DFT results

## wurtzite InP (10-10) surface in No. 186, 7.3 Å film
PBE results
ionization potential: 5.2 eV
measured: InP (F-43m): ionisation energy 5.85 eV

## SnSi3 in C2/m, (100) surface, 9.9 Å film, hydrogen-capped
LAK results
ionization potential: 4.9 eV

## orthorhombic Pb2ZrTiO6 (010) surface in No. 38, 12.0 Å film
LDA results
ionization potential: 5.7 eV

## monoclinic ordered In0.6Ga0.4Sb (100) surface in No. 5, 15.1 Å film
PBEsol results
ionization potential: 4.7 eV

## monoclinic ZrSnS4 in No. 10, 2D form, 3 layers
optB88-vdW results
ionization potential: 6.6 eV

## orthorhombic Cd2SnO4 (010) surface in No. 55, 15.2 Å film
HSE06@PBE results
ionization potential: 7.1 eV

## monoclinic YNbO4 (001) surface in No. 13, 7.9 Å film
PBEsol results
ionization potential: 7.2 eV

## tetragonal ordered Ge0.5Si0.5O2 (100) surface in No. 113, 4.3 Å film
HSE06@PBE results
ionization potential: 10.0 eV

## monoclinic TiSiO4 (001) surface in No. 4, 4.8 Å film
HSE06 results
ionization potential: 7.2 eV

## rhombohedral CrBr3 in No. 148, 2D form, 1 layer
HSE06 results
ionization potential: 7.5 eV

## γ-GaSe, 2D form, 2 layers
PBE+D3(BJ) results
ionization potential: 5.5 eV
measured: GaSe (phase not stated): ionisation energy 5.4 eV

## BiSb3O2S4, 2D form
r2SCAN results
remark: doubtful
ionization potential: 5.7 eV

## MgZnO2 in R-3m, (11-20) surface, 9.1 Å film
PBE0@PBE results
ionization potential: 6.7 eV

## trigonal InAlAsSb (11-20) surface in No. 156, 13.0 Å film
r2SCAN results
ionization potential: 5.1 eV

## trigonal Cd3S2Se (11-20) surface in No. 164, 7.7 Å film
PBEsol results
ionization potential: 5.1 eV

## CdHgZn2S4 in Cm, (010) surface, 9.9 Å film
PBE+D3 results
ionization potential: 5.8 eV

## trigonal In3GaN3As (11-20) surface in No. 156, 7.1 Å film
HSE06 results
ionization potential: 4.6 eV

## monoclinic Bi2InSbS2Te4 in No. 6, 2D form, 3 layers
HSE06@PBE results
remark: doubtful
ionization potential: 5.0 eV

## ordered MoSe1.5Te0.5, 2D form
PBE results
remark: doubtful
ionization potential: 5.0 eV

## orthorhombic InI (100) surface in No. 63, 4.7 Å film
PBE0@PBE results
ionization potential: 6.1 eV

## Hg6Si2O7, 2D form
HSE06@PBE results
ionization potential: 6.7 eV

## rhombohedral ordered In0.2Ga0.8P (11-20) surface in No. 160, 7.8 Å film
LAK results
ionization potential: 5.7 eV

## Sc2InN3, film with its surfaces parallel to the (001) planes, about 10 Å thick ({110} on the underlying cubic axes), with Y for the outermost Sc
r2SCAN results
ionization potential: 2.9 eV

## rhombohedral ordered In0.5Ga0.5S in No. 160, 2D form, 1 layer
LDA results
remark: doubtful
ionization potential: 6.3 eV